Ga2O3 in the amorphous phase, Ga atom (bonded to 4 O; 3.38 Å from the defect) at interstitial H (charge -1; as a hydroxyl; nearest metals Ga at 2.3 Å, Ga at 2.3 Å, Ga at 2.4 Å, Ga at 2.5 Å and Ga at 2.9 Å); DFT-r2SCAN (remark: not checked against measurements; a learned potential made the glass; metals trap two of the electrons; includes a lasting rearrangement of the glass; without the cell's charged background, about 0.2 eV higher per unit of positive charge; with the core hole its sign may differ); initial-state Ga 1s binding-energy shift (relative to its element's mean in the defect-free film) -0.03 eV; initial-state Ga 1s binding-energy shift (relative to the same atom without the defect) -0.01 eV
a-InGaZnO (In:Ga:Zn = 1:2:1), Ga atom (bonded to 5 O; 3.61 Å from the defect) at an O vacancy (charge 0; the missing O was bonded to 1 In and 3 Ga; nearest metals Ga at 1.4 Å, In at 2.0 Å, Ga at 2.3 Å, Ga at 2.6 Å and Ga at 3.5 Å); DFT-r2SCAN (remark: not checked against measurements; a learned potential made the glass; with the core hole its sign may differ); initial-state Ga 1s binding-energy shift (relative to its element's mean in the defect-free film) 0.31 eV; initial-state Ga 1s binding-energy shift (relative to the same atom without the defect) 0.08 eV
a-InGaZnO (In:Ga:Zn = 3:1:1), Ga atom (bonded to 4 O; 3.91 Å from the defect) at interstitial H (charge -1; as a hydroxyl; nearest metals Ga at 2.4 Å, Ga at 2.4 Å, In at 3.0 Å, In at 3.0 Å and Zn at 3.3 Å); DFT-r2SCAN (remark: not checked against measurements; a learned potential made the glass; metals trap two of the electrons, and in HSE06 such forms are almost never as stable as charge +1; includes a lasting rearrangement of the glass; without the cell's charged background, about 0.2 eV higher per unit of positive charge; with the core hole its sign may differ); initial-state Ga 1s binding-energy shift (relative to its element's mean in the defect-free film) -0.34 eV; initial-state Ga 1s binding-energy shift (relative to the same atom without the defect) -0.16 eV
amorphous phase of InGaZnO4 (3 K/ps quench), Ga atom (with a share of the trapped electrons; neighbours O at 1.86, 1.87 and 1.91 Å; nearest metal In at 2.64 Å; 2.58 Å from the defect) at an O vacancy holding one H (charge -1; as H on metal; the missing O was bonded to 1 In, 1 Ga and 1 Zn; nearest metals Zn at 1.7 Å, In at 2.0 Å, Ga at 2.6 Å, Ga at 3.4 Å and Ga at 3.6 Å); DFT-r2SCAN (remark: not checked against measurements; a learned potential made the glass; metals trap two of the electrons, and in HSE06 such forms are almost never as stable as charge +1; without the cell's charged background, about 0.2 eV higher per unit of positive charge; with the core hole its sign may differ); initial-state Ga 1s binding-energy shift (relative to its element's mean in the defect-free film) 0.17 eV; initial-state Ga 1s binding-energy shift (relative to the same atom without the defect) 0.07 eV